Computed values

* MgCdZn<sub>2</sub>O<sub>4</sub> (I-4), copper on the cadmium site, on 1 of 5 sublattice sites: r²SCAN ΔE<sub>sub</sub> 1.62 eV
* C15 TiCo2 (Fd-3m), K substituting for Ti, 1 in 8: vdW-DF2 electronic DOS in a window of about ±0.4 eV centered on the Fermi energy 1.533 states/eV per atom
* Sc<sub>2</sub>CoRh<sub>3</sub>Sn<sub>2</sub> (Fmmm): MACE-MPA-0 (machine-learned potential) isotropic shear modulus μ (Hill approximation) 51.26 GPa, Young's modulus (Voigt–Reuss–Hill average) 136.8 GPa, ω<sub>max</sub>(Γ) of the simulation cell 222.1 cm^-1, mixing energy relative to ScCo<sub>2</sub>Sn and ScRh<sub>2</sub>Sn in the P4/mmm structure 13.13 meV per atom, Poisson's ratio (Hill) 0.335, polycrystalline P-wave velocity 4.835 km s⁻¹
* Sc5Ag4Zn (P4/mmm): HSE computed bandgap 0.00 eV
* VMo<sub>2</sub>(010) surface (Cmcm), film thickness 13.0 Å: r²SCAN vacuum work function 4.57 eV
* tetragonal SiS<sub>2</sub> (I-42d), bismuth on the silicon site, on 1 of 16 sublattice sites: HSE computed largest energy gap near the Fermi level 1.838 eV, computed energy gap between occupied and unoccupied states 0.786 eV, net spin magnetization integrated over the cell 1 μB, highest spin moment of any atom 0.144 μB
* Y4Ni4Ga (C2/m): r²SCAN avg. distance from Ni to its 2 NNs 2.451 angstrom
* Y<sub>2</sub>MnSe<sub>4</sub> (I4<sub>1</sub>/amd), gallium on the manganese site, on 1 of 4 sublattice sites: r²SCAN ΔE<sub>sub</sub> 1.27 eV
* monoclinic As<sub>2</sub>Se<sub>3</sub>, sulfur on the selenium site (site 1 of 3), on 1 of 24 sublattice sites: optPBE-vdW ΔE<sub>sub</sub> -0.24 eV
* BaCrS<sub>2</sub> (P4/nmm), yttrium on the barium site, on 1 of 8 sublattice sites: r2SCAN+rVV10 (remark: doubtful: it includes the strain energy of another functional's geometry) ΔE<sub>sub</sub> 1.03 eV
* Sb<sub>4</sub>SiSe<sub>4</sub>S<sub>4</sub> (Imm2): r²SCAN average volume per atom 27.6 Å³/atom
* Sc<sub>2</sub>PAs (P4/mmm), selenium on the arsenic site, on 1 of 8 sublattice sites: r²SCAN ΔE<sub>sub</sub> -1.11 eV
* MgSnSb (P1): HSE computed energy gap between occupied and unoccupied states 0.000 eV
* GdLa<sub>2</sub>O<sub>3</sub>(10-10) surface (P-3m1), film thickness 12.2 Å: HSEsol (remark: doubtful: it includes the strain energy of another functional's geometry) surface formation energy 1.19 J/m²
* Nb3V3IrAu (R3): r²SCAN speed of sound (shear waves, polycrystal) 2.916 km s⁻¹, elastic Debye temperature θ<sub>D</sub> 388.5 K
* Y2Ir3GaSi4 (P-4m2), Al substituting for Ga, 1 in 4: HSE electronic DOS in a window of about ±0.4 eV centered on the Fermi energy 0.365 states/eV per atom
* Ag<sub>2</sub>CuSn (P4/mmm), palladium on the copper site, on 1 of 8 sublattice sites: MACE-MPA-0 (machine-learned potential) ΔE<sub>sub</sub> -1.00 eV
* Cs<sub>2</sub>MoOCl<sub>5</sub>(100) surface (I4mm), film thickness 3.6 Å: r²SCAN electron affinity (EA) 4.08 eV
* MgY<sub>2</sub>Ag (P4/mmm): PET-OMat-S (machine-learned potential) bulk modulus 49 GPa
* Zn<sub>2</sub>SiO<sub>4</sub>-V, arsenic on the silicon site, on 1 of 4 sublattice sites: MS-B86bl net spin magnetization integrated over the cell 0.969 μB, highest spin moment of any atom 0.197 μB
* InGa<sub>3</sub>Sc<sub>2</sub>N<sub>6</sub> (R3): PET-OMat-S (machine-learned potential) elastic constant C<sub>44</sub> 51.74 GPa, ω<sub>max</sub>(Γ) of the simulation cell 635.2 cm^-1, Poisson's ratio (Hill) 0.306, polycrystalline P-wave velocity 6.606 km s⁻¹, speed of sound (shear waves, polycrystal) 3.493 km s⁻¹, elastic Debye temperature θ<sub>D</sub> 488.8 K
* CaLaZn(100) surface (I4mm), film thickness 9.0 Å: BEEF-vdW vacuum work function 3.20 eV
* RuPtO4 (I41md), neutral Pt vacancy, 24-atom cell, from the pure elements: r2SCAN+D3(BJ) E<sub>f</sub> 3.35 eV
* delafossite CuInO<sub>2</sub>, manganese on the copper site, on 1 of 7 sublattice sites: r²SCAN (remark: doubtful: the moment doesn't fit the electron count, so bands are partly filled on this k-mesh) net spin magnetization integrated over the cell 4.729 μB, highest spin moment of any atom 4.258 μB